Calculated properties

[PBEsol] Al3In [I4/mmm], -1% biaxial strain in the (001) plane (remark: doubtful: the k-mesh, or the interpolation on it, may be too coarse): lowest optical phonon frequency at Γ (imaginary shown as negative) = 122.5 1/cm
[r2SCAN+D3(BJ)] Y3Sc4InN8 [Pmmm]: lowest optical phonon frequency at Γ (imaginary shown as negative) = 46.57 1/cm
[LDA] Na2Pt [P6_3/mmc], +1.5% biaxial strain in the (10-10) plane, other dimensions held: lowest optical phonon frequency at Γ (imaginary shown as negative) = -48.40 1/cm
[PET-MAD-S 1.6 (machine-learned potential)] AgIn [P-6m2], +0.75% uniaxial strain along [11-20]: lowest optical phonon frequency at Γ (imaginary shown as negative) = 70.17 1/cm
[EAM (force field)] AgCuAl2 [P-6m2], -1.5% biaxial strain in the (0001) plane (remark: doubtful: it relaxed to a cell whose proportions differ from the given one's by over 8%): lowest optical phonon frequency at Γ (imaginary shown as negative) = 54.93 1/cm
[MACE-MPA-0 (machine-learned potential)] Ni2GaBi [Pmn2_1]: lowest optical phonon frequency at Γ (imaginary shown as negative) = 64.28 1/cm
[PBE+D3(BJ)] rhombohedral Bi2Se3 [R-3m]: lowest optical phonon frequency at Γ (imaginary shown as negative) = 43.33 1/cm
[MACE-MPA-0 (machine-learned potential)] Ge3SSe2 [P-3m1]: lowest optical phonon frequency at Γ (imaginary shown as negative) = -55.09 1/cm
[rev-vdW-DF2] TaW [Cmmm]: lowest optical phonon frequency at Γ (imaginary shown as negative) = 137.9 1/cm
[PET-OMat-S (machine-learned potential)] TiTa2Nb2N5 [R3m]: lowest optical phonon frequency at Γ (imaginary shown as negative) = 72.44 1/cm
[SevenNet-l3i5 (machine-learned potential)] Sc2GaAlO6 [R3]: lowest optical phonon frequency at Γ (imaginary shown as negative) = 165.0 1/cm
[PET-OMAD-S (machine-learned potential)] In4P2AsSb [Cm]: lowest optical phonon frequency at Γ (imaginary shown as negative) = 36.85 1/cm
[PET-MAD-S 1.6 (machine-learned potential)] CdZnSe2 [R-3m]: lowest optical phonon frequency at Γ (imaginary shown as negative) = -25.59 1/cm
[PET-OMat-S (machine-learned potential)] yttrium dialuminide (YAl2) [Fd-3m]: lowest optical phonon frequency at Γ (imaginary shown as negative) = 151.9 1/cm
[PBE] indium monoarsenide (InAs), -1% uniaxial strain along [111]: lowest optical phonon frequency at Γ (imaginary shown as negative) = 202.3 1/cm
[PET-OMat-S (machine-learned potential)] CoAgSi2 [Pmn2_1]: lowest optical phonon frequency at Γ (imaginary shown as negative) = 52.68 1/cm
[PBE+D3(BJ)] Ba2AgSb [Fm-3m], -1% biaxial strain in the (110) plane: lowest optical phonon frequency at Γ (imaginary shown as negative) = 59.98 1/cm
[MACE-MPA-0 (machine-learned potential)] RbHSO4 [P21/c]: lowest optical phonon frequency at Γ (imaginary shown as negative) = 30.13 1/cm
[r2SCAN] La2Pb [P6_3/mmc]: lowest optical phonon frequency at Γ (imaginary shown as negative) = -73.53 1/cm
[SevenNet-l3i5 (machine-learned potential)] ThOs2B2 [Fddd], +1.5% biaxial strain in the (010) plane: lowest optical phonon frequency at Γ (imaginary shown as negative) = 47.36 1/cm
[PBE] ScAg2 [I4/mmm], +1.5% uniaxial strain along [110], other dimensions held: lowest optical phonon frequency at Γ (imaginary shown as negative) = 109.7 1/cm
[PET-MAD-S 1.6 (machine-learned potential)] ScIn2AlN4 [P3m1], on the lattice of ScIn2GaN4: lowest optical phonon frequency at Γ (imaginary shown as negative) = 71.82 1/cm
[PBE+D3(BJ)] tetragonal bismuth(III) oxyiodide, -0.8% biaxial strain in the (001) plane: lowest optical phonon frequency at Γ (imaginary shown as negative) = 55.92 1/cm, average high-frequency dielectric constant = 7.883, polarization-averaged long-wavelength refractive index = 2.808
[optB88-vdW] RbKAu2 [Fm-3m], at 3 GPa: lowest optical phonon frequency at Γ (imaginary shown as negative) = 51.80 1/cm
[PBE] Ag2CuSn [Fm-3m]: lowest optical phonon frequency at Γ (imaginary shown as negative) = 80.06 1/cm
[MACE-MPA-0 (machine-learned potential)] In2Ga2NSb3 [R3m]: lowest optical phonon frequency at Γ (imaginary shown as negative) = 28.10 1/cm
[r2SCAN] cubic perovskite barium metatitanate, at 4 GPa: lowest optical phonon frequency at Γ (imaginary shown as negative) = -180.1 1/cm
[PBEsol] CdZnF4 [Cmmm], -3% uniaxial strain along [100], other dimensions held: lowest optical phonon frequency at Γ (imaginary shown as negative) = -59.85 1/cm, average high-frequency dielectric constant = 2.616, polarization-averaged long-wavelength refractive index = 1.617
[EAM (force field)] MoTaW2 [P4/mmm]: lowest optical phonon frequency at Γ (imaginary shown as negative) = 125.3 1/cm
[PBE+D3(BJ)] WMoS2Se2 [P-6m2], +1.5% biaxial strain in the (0001) plane: lowest optical phonon frequency at Γ (imaginary shown as negative) = 30.56 1/cm
[PBEsol] elpasolite Cs2LiYCl6 [Fm-3m]: lowest optical phonon frequency at Γ (imaginary shown as negative) = 42.43 1/cm, average high-frequency dielectric constant = 3.073
[PET-MAD-S 1.6 (machine-learned potential)] AuSn2 [Fm-3m], on the lattice of AuAl2: lowest optical phonon frequency at Γ (imaginary shown as negative) = 200.4 1/cm